According to ωB97M(2)//PBE0-D3(BJ), the gas-phase reaction SeH(NMe2) → Se + HNMe2 (remark: not checked against measurements; the products need a change of spin) has an activation enthalpy at 298 K (one step) of 139.0 kJ/mol. According to PBE0-D3(BJ)//ωB97X-D3(BJ), the gas-phase reaction Hf(CH3)2Cp2 + SiH3OH → Hf(OSiH3)(CH3)2Cp + CpH (second reactant: a molecular model of a lone silanol, in its smallest model; surface modeled: silica) (remark: not checked against measurements; part of the path wasn't followed, so the barrier may be higher) has an activation enthalpy at 298 K (from separated reactants, singlet path) of 60.4 kJ/mol. According to CCSD(T)//ωB97X-D3(BJ), gas-phase ligand exchange between InCl₃ and SiH₂Cl₂ to form InHCl₂ and SiHCl₃ (remark: not checked against measurements; its basis overbinds saddles with such heavy atoms, so the barrier is probably too low) has an activation enthalpy at 298 K (from separated reactants, singlet path) of 69.2 kJ/mol. According to CCSD(T)//PBE0-D3(BJ), the gas-phase reaction Ga(tBu)3 + HF → Ga(tBu)2F + isobutane (remark: not checked against measurements; the barrier from the reactants' complex may be much higher) has an activation enthalpy at 298 K (one step, from separated reactants) of 17.2 kJ/mol. According to r²SCAN-D4//ωB97M-V, the gas-phase reaction GaH2(NEt2) → GaH2(NHEt) + C2H4 (remark: not checked against measurements) has an activation enthalpy at 298 K (one step) of 287.0 kJ/mol. According to CCSD(T)//ωB97X-D3(BJ), SiH₂I₂ + CH₃OH → SiHI₂OCH₃ + H₂ (gas-phase protonolysis) (remark: the same calculation in ωB97M-V missed its lab check on activation energies; its basis overbinds saddles with such heavy atoms, so the barrier is probably too low) has an activation enthalpy at 298 K (from separated reactants, singlet path) of 117.7 kJ/mol. At the ωB97M-V//PBE0-D3(BJ) level, the gas-phase reaction Mg(iPr)2 → MgH(iPr) + propene (remark: not checked against measurements) shows an activation enthalpy at 298 K (one step) of 132.5 kJ/mol, a Gibbs energy of activation at 298 K and 1 bar (one step) of 133 kJ/mol, a Gibbs energy of activation at 500 K and 1 bar (one step) of 133 kJ/mol and a Gibbs energy of activation at 700 K and 1 bar (one step) of 134 kJ/mol. According to CCSD(T)//PBE0-D3(BJ), the gas-phase reaction Si(vinyl)(OMe)3 → SiH(OMe)3 + C2H2 (remark: not checked against measurements) has an activation enthalpy at 298 K (one step) of 381.8 kJ/mol. According to ωB97M(2)//PBE0-D3(BJ), the gas-phase reaction GeI4 + H2S → GeI3(SH) + HI (remark: not checked against measurements; the barrier from the reactants' complex may be much higher) has an activation enthalpy at 298 K (one step, from separated reactants) of 138.9 kJ/mol. According to CCSD(T)//PBE0-D3(BJ), the gas-phase reaction WH6 + H2O → WH5(OH) + H2 (remark: not checked against measurements; the reactants first form a complex; the barrier from the reactants' complex may be much higher) has an activation enthalpy at 298 K (one step, from separated reactants) of -24.9 kJ/mol. According to PBE0-D3(BJ), the gas-phase reaction InMe2(OMe) → InHMe2 + HCHO (remark: not checked against measurements; the saddle lies below the separated products) has an activation enthalpy at 298 K (one step) of 122.3 kJ/mol and an activation entropy at 298 K and 1 bar (one step) of -11 J/(mol K). According to PBE0-D3(BJ), the gas-phase reaction SnH3(SiMe3) → SnH2 + SiHMe3 (remark: not checked against measurements) has an activation enthalpy at 298 K (one step) of 119.5 kJ/mol and an activation entropy at 298 K and 1 bar (one step) of -3 J/(mol K). At the r²SCAN-D4//ωB97X-D3(BJ) level, the oxidative addition IrH(CO)₃(g) + H₂(g) → IrH₃(CO)₃(g) (remark: the same calculation in ωB97M-V missed its lab check on activation energies) shows an activation enthalpy at 298 K (from separated reactants, singlet path) of -3.8 kJ/mol. According to ωB97M(2)//PBE0-D3(BJ), the gas-phase reaction Si(NEt2)4 → Si(NHEt)(NEt2)3 + C2H4 (remark: not checked against measurements) has an activation enthalpy at 298 K (one step) of 288.4 kJ/mol. At the ωB97M-V//PBE0-D3(BJ) level, the gas-phase reaction SiEtF3 → SiHF3 + C2H4 (remark: not checked against measurements) shows an activation enthalpy at 298 K (one step) of 355.7 kJ/mol, a Gibbs energy of activation at 298 K and 1 bar (one step) of 359 kJ/mol, a Gibbs energy of activation at 500 K and 1 bar (one step) of 362 kJ/mol and a Gibbs energy of activation at 700 K and 1 bar (one step) of 364 kJ/mol. According to r²SCAN-D4//ωB97X-D3(BJ), the gas-phase reaction MoO2Br2 + Si(NH2)(OSiH3)3 → MoO2(NH2)Br + SiBr(OSiH3)3 (second reactant: a molecular model of an amino group on oxide; surface modeled: silicon oxynitride) (remark: not checked against measurements; another of the model's groups binds in the highest saddle, which may lie too low) has an activation enthalpy at 298 K (from separated reactants, singlet path) of 32.3 kJ/mol.